DFT results

Task: estimate the r2SCAN result for an additional H atom in a-Ti47N33O20 (mean over cells, at the most stable site) (remark: a learned potential made the glass).
Answer: distance from H to the nearest host atom 1.88 Å and coordination number of H 3.7